Sb interstitial migration in rutile GeO2 (path: the lowest for long-range travel, charge +3) was studied in r2SCAN (remark: a rival form or path lies close; not checked against measurements), where its pressure derivative of the migration barrier, dE_m/dP equals 1.2 Å3, its rate of change of the diffusion barrier with equibiaxial tensile strain in the (001) plane equals -180 meV/%, its lower limit over orientations of the slope of hopping barrier versus tensile strain, uniaxial loading along [100] equals -130 meV/% and its maximum strain derivative of the migration barrier over orientations, uniaxial stress along [100] (tensile strain positive) equals 35 meV/%.

Within r2SCAN, diffusion of O-site N via O vacancies in zircon-type HfSiO4 (path: the lowest for long-range travel along one line, charge -1) (remark: a rival form or path lies close; not checked against measurements) is found to have a pressure derivative of the migration barrier, dE_m/dP of 5.0 Å3, a rate of change of the diffusion barrier with equibiaxial tensile strain in the (001) plane of -90 meV/%, a lower limit over orientations of the slope of hopping barrier versus tensile strain, uniaxial loading along [100] of -58 meV/% and a maximum strain derivative of the migration barrier over orientations, uniaxial stress along [100] (tensile strain positive) of -27 meV/%.

Ge interstitial migration in alpha-BeO (path: the lowest for long-range travel within one plane, charge 0) was studied in r2SCAN (remark: a rival form or path lies close; not checked against measurements), where its pressure derivative of the migration barrier, dE_m/dP equals 3.5 Å3, its rate of change of the diffusion barrier with equibiaxial tensile strain in the (001) plane equals -305 meV/%, its lower limit over orientations of the slope of hopping barrier versus tensile strain, uniaxial loading along [100] equals -139 meV/% and its maximum strain derivative of the migration barrier over orientations, uniaxial stress along [100] (tensile strain positive) equals -103 meV/%.

Au interstitial migration in theta-Al2O3 in C2/m (path: the lowest for long-range travel along one line, charge +1) was studied in HSE06 (remark: a rival form or path lies close; not checked against measurements), where its pressure derivative of the migration barrier, dE_m/dP equals 0.9 Å3, its rate of change of the diffusion barrier with equibiaxial tensile strain in the (001) plane equals -11 meV/% and its dE_m/dε (uniaxial stress ∥ [100], tensile ε > 0) equals 34 meV/%.

Cl interstitial migration in cubic Sc2O3 in Ia-3 (path: the lowest for long-range travel, charge +1) was studied in PBEsol (remark: a rival form or path lies close; not checked against measurements), where its pressure derivative of the migration barrier, dE_m/dP equals -4.3 Å3, its strain derivative of the migration barrier for biaxial strain in the (001) plane (tensile positive), minimum over orientations equals -31 meV/%, its dE_m/dε for in-plane biaxial strain, (001) plane (ε > 0 in tension, max. over orientations) equals 169 meV/%, its lower limit over orientations of the slope of hopping barrier versus tensile strain, uniaxial loading along [110] equals -122 meV/% and its maximum strain derivative of the migration barrier over orientations, uniaxial stress along [110] (tensile strain positive) equals 99 meV/%.

Within r2SCAN, Br migration by the interstitial mechanism in rhombohedral LaAlO3 in R-3c (path: the lowest for long-range travel, charge +1) (remark: rough, as the host's stress is far from linear; a rival form or path lies close; an unconfirmed saddle; depends on the cell's size; not checked against measurements) is found to have a pressure derivative of the migration barrier, dE_m/dP of -0.2 Å3, a rate of change of the diffusion barrier with equibiaxial tensile strain in the (001) plane of 164 meV/%, a lower limit over orientations of the slope of hopping barrier versus tensile strain, uniaxial loading along [100] of -27 meV/% and a maximum strain derivative of the migration barrier over orientations, uniaxial stress along [100] (tensile strain positive) of 85 meV/%.